Simulation summary

Compound, Space group, Theory, Remark, Total magnetic moment per atom [Bohr magnetons per atom]
BiCeSe2F2, R-3m, r2SCAN+rVV10, the magnetic order is undecided, 0.17
Zn4BeTe5, I-4, r2SCAN+rVV10, -, 0.00
PdRb2H2, I4/mmm, r2SCAN, -, 0.00
NbMnF6, P-1, r2SCAN+U, -, 0.00
Re3Ta, Pm-3n, PBE, -, 0.00
CoNiTlSe2, I-4m2, r2SCAN+rVV10, -, 0.00
Li3Co2Fe2O8, C2/m, PBE+U, -, 0.00
FeMn3Sb4, Cmce, r2SCAN, -, 1.72
sodium iodide, Fm-3m, PBE, -, 0.00
Mn2Ca3SrO8, P4mm, r2SCAN+U, -, 0.00
potassium monoxide, I41/amd, r2SCAN, -, 0.00
rhombohedral Sb2Te3, R-3m, r2SCAN+D4, -, 0.00
InPt2La, P63/mmc, r2SCAN, -, 0.00
BaZnC2O6, R-3m, r2SCAN, -, 0.00
IrCr2N, P-3m1, r2SCAN, -, 0.00
CoNi4As2, Pnnm, r2SCAN, -, 0.00
PdK2Br5, P4/mcc, r2SCAN+rVV10, -, 0.00
Co17Zr2, R-3m, r2SCAN, -, 1.45
LiBaBF6, P21, PBE, -, 0.00
SbBO3, Pbcm, r2SCAN+rVV10, -, 0.00
cubic BiRb3, -, r2SCAN, -, 0.00
spinel VMg2O4, -, r2SCAN, -, 0.00
NaPbO2H, P4/nmm, r2SCAN+rVV10, -, 0.00
LiBH4, Pnma, r2SCAN, -, 0.00